First-principles data

Q: What does rev-vdW-DF2 give for the band of the O-C stretch of CH3 bonded to O (the 3rd highest in wavenumber of 3 such; one mode per cell) at the reacting site after the step O-H* + Hf(OMe)4 → O-Hf(OMe)3* + MeOH on hydroxylated (101) face of α-cristobalite SiO2 with 4.9 OH nm⁻² present as single silanols (cell area 1.6 nm²) (remark: such values missed their lab check in r2SCAN+rVV10; the product may have lower forms)?
A: The harm. freq. is 1032 cm^-1.

Task: estimate the LDA result for a bilayer of HfSSe (Se-Hf-S from the bottom) on HfSSe (S-Hf-Se from the bottom) sliding from AbC AcB to AbC BaC stacking (sites labeled bottom to top, uppercase for anions and lowercase for cations) (remark: not checked against measurements; the LDA lacks long-range dispersion).
Answer: interlayer binding energy Eb 11.88 meV/Å^2

Q: What does PBEsol give for Mn(i) migration in zinc-blende ZnS (space group F-43m) (path: the lowest for long-range travel, charge +2) (remark: not checked against measurements)?
A: The ΔP_min, lowest principal value of the transition-state elastic dipole tensor less the orientational average of the ground-state one (P > 0 for expansion) is -0.9 eV, the middle principal value of the elastic dipole difference between the transition state and the orientational average of the ground state, positive for expansion is 2.1 eV and the largest principal value of the saddle-point elastic dipole tensor relative to the orientationally averaged ground-state dipole tensor (positive for lattice expansion) is 2.1 eV.

Q: What does ωB97M-V/SMD//B3LYP-D4 give for the second intermediate in the cleavage of the Si–Ge bond of the SiGe cluster model Si(GeH3)(OH)F-GeH3 by HF2⁻ in aqueous solution (3 further explicit waters, etchant at 1 mol/L, associative path; at this point: with the bond broken and a new group on the center)?
A: The q_IAO(central Si) is 1.65 e and the q_IAO(leaving Ge) is -0.37 e.

Q: What does r2SCAN give for ZrN (space group Fm-3m) (tensile axis ∥ [211], all other σij = 0)?
A: The volume strain εV in tension at ε = 1% is 0.5 %, the volume strain εV in tension at ε = 2.5% is 1.2 %, the volume strain εV in tension at ε = 5% is 2.4 %, the volume strain εV in tension at ε = 7.5% is 3.7 %, the volume strain εV in tension at ε = 10% is 5.0 % and the volume strain εV in tension at ε = 12.5% is 6.3 %.

Task: estimate the HISS + one-dimensional multiphonon theory with HSE06 coupling result for the V(Si)-O(i) associate in 4H-SiC (space group P63mc) (at the h site of Si, total magnetic moment 1 μ_B for q = +1 and 0 μ_B for q = 0) (remark: the same atoms are lower as another defect; the spin is unsure; may be a broken-symmetry spin state; the carrier changes its orbital on the way; from an extrapolated curve; such values missed their lab check badly, and real capture can be far faster).
Answer: direct multiphonon hole capture cross-section at 300 K, charge state 0 1.9e-15 cm²

Q: What does r2SCAN ΔSCF give for the O atom (of those within 4 Å) whose 1s level changes most at interstitial H (charge -1) in amorphous In-Ga-Zn-O (In:Ga:Zn = 4:1:1) (remark: not checked against measurements; a learned potential made the glass; some sites aren't minima in HSE06; some sites include a lasting rearrangement of the glass; most sites probably have a lower form)?
A: The 1-sigma scatter of the oxygen 1s core-electron binding energy shift (ΔCEBE) across 28 sites is 0.41 eV.

Q: What does r2SCAN+rVV10//rev-vdW-DF2 give for Al(CH3)3 adsorbed on Ru(10-15) precovered with 5.9 Al per nm² (1.35 nm² cell) (remark: the same calculation in rev-vdW-DF2 missed its lab check on clean surfaces; an adsorbed state may be short-lived; it may split as it lands)?
A: The adsorption energy (negative values indicate binding) is -2.26 eV.

Task: estimate the PBEsol ΔSCF on r2SCAN geometries result for the Sn(Ga)-V(As) associate in zinc-blende GaAs (space group F-43m) (charge +2, atom: As with 3 Ga at 2.44 to 2.48 Å and 1 Sn at 2.70 Å, 2.7 Å from the defect) (remark: such values missed their lab check; one k-point can split like atoms by about 0.3 eV).
Answer: As 3d core-electron binding energy shift (ΔCEBE) relative to the pristine lattice 0.35 eV

Task: estimate the r2SCAN+rVV10 result for wurtzite-structure GaN containing 16.7 at.% magnesium and 16.7 at.% titanium relative to total cations ((0001) film, in-plane biaxial strain +2%, a single quasi-random Ga32Mg8Ti8N48 configuration) (remark: not checked against measurements).
Answer: stiffened longitudinal acoustic velocity along c 7.30 km s⁻¹

Q: What does r2SCAN+rVV10 give for the reaction Zn-O + H2 → Zn-H + H-O of one molecule with one Zn-O bond in amorphous phase of ZnSnO3 (at one 2.07 Å bond picked as typical, with the attacked Zn bonded to 4 O, and the leaving O to 3 Zn and 1 Sn at angles of 80°, 109° and 125° to the bond, with the molecule beside it, before it reacts) (remark: a learned potential made the glass; other bonds change too)?
A: The separation between the Zn under attack and the departing O is 2.01 Å, the separation between the Zn under attack and the incoming molecule's attacking H is 2.72 Å, the distance d(H–H) between the molecule's attacking atom and the atom being transferred is 0.79 Å and the distance between the leaving O and the transferred H is 4.11 Å.

Task: estimate the HSE06 ΔSCF on r2SCAN geometries result for the As(B)-H(i) associate in cubic BAs (charge +1, atom: As with 1 H at 1.53 Å, 3 B at 2.05 Å and 1 As at 2.57 Å, bonded to the defect's own As) (remark: such values missed their lab check; one k-point can split like atoms by about 0.3 eV).
Answer: As 3d core-electron binding energy shift (ΔCEBE) relative to the pristine lattice 0.21 eV